Q: What does optB86b-vdW on r²SCAN geometries give for Mn migration by the vacancy mechanism in NiAl (space group Pm-3m) (on Ni's site, paired with a vacancy of Ni) (remark: not checked against measurements)?
A: The solute–vacancy binding energy (positive = attractive) is 0.04 eV.